ordered YRe2Si0.5Ge0.5C (space group Amm2) was studied in DFT-PBEsol (remark: doubtful: the cell and its end members may not have kept one structure), where its ΔH_mix relative to YRe2SiC (Cmcm) and YRe2GeC (Cmcm) equals -1.018 meV per atom.